Calculated properties

DD-RSH-CAM with spin-orbit coupling gives Hg2Cd3S4Cl2 [Cm] a calculated excess of the least direct gap over the band gap by DD-RSH-CAM of 0.02 eV.
DD-RSH-CAM predicts that Li3Al2H8(BH4) [P1] has a calculated excess of the least direct gap over the band gap by DD-RSH-CAM of 0.06 eV.
DD-RSH-CAM with spin-orbit coupling gives K2SnAs2 [Ibam] a calculated excess of the least direct gap over the band gap by DD-RSH-CAM of 0.10 eV.
DD-RSH-CAM with spin-orbit coupling gives (NH₄)₂Se₄ [No. 5] a calculated excess of the least direct gap over the band gap by DD-RSH-CAM of 0.00 eV.
DD-RSH-CAM with spin-orbit coupling predicts that Fr₃AlCl₆ [No. 84] has a calculated excess of the least direct gap over the band gap by DD-RSH-CAM of 0.01 eV.
DD-RSH-CAM with spin-orbit coupling gives LiSrN [No. 131] a calculated excess of the least direct gap over the band gap by DD-RSH-CAM of 0.60 eV.
DD-RSH-CAM with spin-orbit coupling gives Li₄GeO₄ [No. 63] a calculated excess of the least direct gap over the band gap by DD-RSH-CAM of 0.00 eV.
DD-RSH-CAM gives zabuyelite (Li2CO3) [C2/c] a calculated excess of the least direct gap over the band gap by DD-RSH-CAM of 0.12 eV.
DD-RSH-CAM with spin-orbit coupling gives CsCuO [No. 63] a calculated excess of the least direct gap over the band gap by DD-RSH-CAM of 0.07 eV.
DD-RSH-CAM with spin-orbit coupling predicts that ordered MgTe₀.₅S₀.₅ [No. 122] has a calculated excess of the least direct gap over the band gap by DD-RSH-CAM of 0.00 eV.
DD-RSH-CAM with spin-orbit coupling gives Al3AsP2 [Cmc21] a calculated excess of the least direct gap over the band gap by DD-RSH-CAM of 0.32 eV.
DD-RSH-CAM gives NaAlS₂ [No. 33] a calculated excess of the least direct gap over the band gap by DD-RSH-CAM of 0.15 eV.
DD-RSH-CAM with spin-orbit coupling gives KSeH [P21/m] a calculated excess of the least direct gap over the band gap by DD-RSH-CAM of 0.00 eV.
DD-RSH-CAM with spin-orbit coupling gives CsInBr₄ [No. 82] a calculated excess of the least direct gap over the band gap by DD-RSH-CAM of 0.00 eV.
DD-RSH-CAM with spin-orbit coupling gives ordered Cd₀.₅Zn₀.₅S [No. 33] a calculated excess of the least direct gap over the band gap by DD-RSH-CAM of 0.00 eV.
DD-RSH-CAM with spin-orbit coupling predicts that Cs₂KP [No. 194] has a calculated excess of the least direct gap over the band gap by DD-RSH-CAM of 0.19 eV.